{"compound": "Cu4Sc", "space_group": "I4/m", "method": "r²SCAN", "product of resistivity and electron mean free path along the least favourable axis [×10⁻¹⁶ Ω m²]": 15.4}
{"compound": "Pd2Y3", "space_group": "R-3", "method": "r²SCAN", "first-neighbor distance r(Y–Pd) [Å]": 2.88}
{"compound": "CaO3Sn", "space_group": "Cmcm", "method": "r²SCAN", "E(VB) − E(VB−1) [eV]": 0.00}
{"compound": "MgO", "space_group": "P6_3/mmc", "method": "r²SCAN", "elastic tensor component C11 [GPa]": 354, "elastic tensor component C12 [GPa]": 81.8, "elastic tensor component C13 [GPa]": 54.4, "elastic tensor component C33 [GPa]": 397, "elastic tensor component C44 [GPa]": 62.2}
{"compound": "Ca2Sn3", "space_group": "P4/mbm", "method": "r²SCAN", "per-atom electron population of the occupied Sn(5s) states": 1.6, "barycentre of the filled part of the Sn 5s band referenced to the Fermi energy [eV]": -7.06, "per-atom electron population of the occupied Sn(5p) states": 3.2, "barycentre of the filled part of the Sn 5p band referenced to the Fermi energy [eV]": -2.27}
{"compound": "Cl9K3LiV2", "space_group": "C2/m", "method": "HSE", "calculated direct gap E_g^dir [eV]": 0.53}
{"compound": "GePt5Zn2", "space_group": "Pbam", "method": "r²SCAN", "remark": "metallic, and in good metals electrons carry most of the heat", "Pugh ratio (K/G)": 3.05, "longitudinal sound velocity v_L [km s⁻¹]": 4.27, "speed of sound (transverse waves) [km s⁻¹]": 2.04, "average elastic wave velocity v_m [km s⁻¹]": 2.29, "Debye temperature θ_D [K]": 279, "κ_L,min [W/(m·K)]": 0.78}
{"compound": "GeLiO5Ta", "space_group": "P2_1/c", "method": "r2SCAN shifted to the HSE06 gap", "threshold energy for direct absorption of 1 per micrometer [eV]": 6.02, "calculated energy difference ΔE (absorption onset minus band gap) [eV]": 0.46, "threshold energy for direct absorption of 10 per micrometer [eV]": 6.22, "direct contribution to the absorption coefficient at 589 nm [per μm]": 0.00, "η_max of an ideal 0.5 μm thick solar cell (direct transitions only) [%]": 0.0}
{"compound": "AsBaCdPSr", "space_group": "Cmc2_1", "method": "HSE", "calculated E_g [eV]": 1.4}
{"compound": "Ag3NpI2Br6", "space_group": "C2/m", "method": "r2SCAN+U", "Np-site μ_spin magnitude (incl. SOC) [μ_B]": 2.86}
{"compound": "C13H24N2O", "space_group": "P2/c", "method": "r2SCAN+rVV10", "E(VB) − E(VB−1) [eV]": 0.00}
{"compound": "AuCTi2", "space_group": "Cmcm", "method": "r²SCAN", "imaginary part of the dielectric constant due to interband transitions at 0.5 eV": 67, "imaginary part of the dielectric constant due to interband transitions at 0.75 eV": 44, "imaginary part of the dielectric constant due to interband transitions at 1 eV": 27, "imaginary part of the dielectric constant due to interband transitions at 1.25 eV": 27, "imaginary part of the dielectric constant due to interband transitions at 1.5 eV": 21, "imaginary part of the dielectric constant due to interband transitions at 2 eV": 21}